Computed values

| crystal | space group | functional | result |
|---|---|---|---|
| SrLaTiO4 | Aem2, #39 | r²SCAN+U | shortest Ti–O distance 1.98 Å; shortest La–O distance 2.32 Å; shortest Sr–O distance 2.41 Å |
| TiCoCuIn | F-43m | r²SCAN | shortest Co–In distance 2.67 Å; shortest Ti–Co distance 2.67 Å; shortest Ti–Cu distance 2.67 Å |
| Sc3Ni8Pd | R3m, #160 | r²SCAN | nearest-neighbour Ni–Ni distance 2.37 Å; shortest Sc–Ni distance 2.69 Å; shortest Ni–Pd distance 2.75 Å |
| Ba3CaMg | Cmcm, #63 | r²SCAN | shortest Ba–Ca distance 3.92 Å; shortest Ba–Mg distance 3.92 Å |
| Ce2USe5 | Pnma | r²SCAN+rVV10 | shortest U–Se distance 2.79 Å; shortest Ce–Se distance 3.03 Å |
| Fe3Ni12Pt | P4/mmm, #123 | r²SCAN | shortest Fe–Ni distance 2.46 Å; nearest-neighbour Ni–Ni distance 2.47 Å; shortest Ni–Pt distance 2.51 Å |
| Ca2RhPd3Ge4 | P-4m2 | r²SCAN | shortest Pd–Ge distance 2.48 Å; shortest Rh–Ge distance 2.49 Å; shortest Ca–Pd distance 3.16 Å |
| MgNb2Ru5B2 | P4/mbm, #127 | r²SCAN | shortest Ru–B distance 2.15 Å; shortest Nb–B distance 2.59 Å; shortest Mg–Ru distance 2.61 Å |
| NiRh3In4 | I4/mmm | r²SCAN | shortest Ni–In distance 2.75 Å; shortest Rh–In distance 2.75 Å |
| TiNb2Se4S2 | R3m, #160 | r²SCAN+rVV10 | shortest Ti–S distance 2.47 Å; shortest Nb–Se distance 2.60 Å |
| Ta5P3 | Pnma, #62 | r²SCAN | shortest Ta–P distance 2.42 Å |
| NaLi3Rh2O6 | C2/m, #12 | r²SCAN | shortest Rh–O distance 1.95 Å; shortest Li–O distance 2.04 Å; shortest Na–O distance 2.25 Å |
| CsNa2VO4 | I-42m, #121 | r²SCAN | shortest V–O distance 1.72 Å; shortest Na–O distance 2.38 Å; shortest Cs–O distance 2.94 Å |
| Zr6MoRu5 | Cmmm, #65 | r²SCAN | shortest Zr–Ru distance 2.82 Å; shortest Zr–Mo distance 2.83 Å |
| KMn(SO4)2 | C2/m | r²SCAN+U | shortest S–O distance 1.45 Å; shortest Mn–O distance 1.95 Å; shortest K–O distance 2.84 Å |
| YAgAl | Pnma, #62 | r²SCAN | shortest Ag–Al distance 2.64 Å; shortest Y–Ag distance 3.12 Å |
| SrCu2S2 | Pnma, #62 | r²SCAN | shortest Cu–S distance 2.33 Å; shortest Sr–S distance 2.95 Å |
| Fe10O11F9 | Pm, #6 | r²SCAN+U | shortest Fe–O distance 1.86 Å; shortest Fe–F distance 2.00 Å |
| Ba6Rh2AsI3 | C2/m | r²SCAN+rVV10 | shortest Ba–Rh distance 3.09 Å; shortest Ba–As distance 3.21 Å; shortest Ba–I distance 3.60 Å |
| Li3Ba2CdBi4 | P-4m2 | r²SCAN+rVV10 | shortest Li–Bi distance 2.75 Å; shortest Cd–Bi distance 2.98 Å; shortest Ba–Bi distance 3.71 Å |
| CeRhIn | P-62m, #189 | r²SCAN | shortest Rh–In distance 2.75 Å; shortest Ce–Rh distance 3.05 Å |
| Rb2SnSb2Se6 | P-3, #147 | r²SCAN+rVV10 | shortest Sb–Se distance 2.59 Å; shortest Sn–Se distance 2.71 Å; shortest Rb–Se distance 3.48 Å |
| PrMgRh | Pnma, #62 | r²SCAN | shortest Mg–Rh distance 2.75 Å; shortest Pr–Rh distance 3.02 Å |
| Ba2ThF8 | I4/mmm, #139 | r²SCAN | shortest Th–F distance 2.34 Å; shortest Ba–F distance 2.68 Å |
| Ra2Cu2PaSe5 | C2/m, #12 | r²SCAN+rVV10 | shortest Cu–Se distance 2.44 Å; shortest Pa–Se distance 2.82 Å; shortest Ra–Se distance 3.25 Å |
| MgHgZnF6 | P-31c, #163 | r²SCAN | shortest Mg–F distance 1.98 Å; shortest Zn–F distance 2.03 Å; shortest Hg–F distance 2.32 Å |
| BaMgPdZn | R3m, #160 | r²SCAN | shortest Mg–Pd distance 2.68 Å; shortest Mg–Zn distance 2.74 Å; shortest Ba–Pd distance 3.15 Å |
| TlUVO6 | C2 | r²SCAN | shortest V–O distance 1.70 Å; shortest U–O distance 1.80 Å; shortest Tl–O distance 2.85 Å |
| Sr4MnTi3O12 | Im-3m, #229 | r²SCAN+U | shortest Mn–O distance 1.91 Å; shortest Ti–O distance 1.94 Å; shortest Sr–O distance 2.74 Å |
| K4CeY3Se8 | R-3m, #166 | r²SCAN+rVV10 | shortest Y–Se distance 2.89 Å; shortest Ce–Se distance 2.96 Å; shortest K–Se distance 3.23 Å |
| RaAsH | R3m | r²SCAN+rVV10 | shortest As–H distance 1.54 Å; shortest Ra–H distance 2.99 Å |
| BaCuAs | P-6m2, #187 | r²SCAN+rVV10 | shortest Cu–As distance 2.48 Å; shortest Ba–Cu distance 3.39 Å |